At the PBEsol level, tetragonal PbHg$_{4}$S$_{5}$ (I4/mmm) (at 2 gigapascals) shows a calculated band gap of 0.00 eV.